Computed values

## K2Os3O5Cl7 (space group C2/c)
r2SCAN meta-GGA results
sizes of spin moments (with spin-orbit coupling, O): 0.12 μB